Within r²SCAN, orthorhombic VCrNi6 (Amm2, no. 38) is found to have a quadrupole coupling size (Cr) of 1.80 MHz and a highest NQR line (Cr) of 1.02 MHz.
Within r²SCAN+U, orthorhombic BaCuV2O7 (Pnma, no. 62) is found to have a quadrupole coupling size (Cu) of 106 MHz and a highest NQR line (Cu) of 53.0 MHz.
Within r²SCAN+rVV10, triclinic Hg3As2Br2 (P-1, no. 2) is found to have a quadrupole coupling size (Br) of 219 MHz and a highest NQR line (Br) of 110 MHz.
Within r²SCAN, hexagonal YbNi2Ge (P6_3/mmc, no. 194) is found to have a quadrupole coupling size (Ge) of 57.2 MHz and a highest NQR line (Ge) of 9.54 MHz.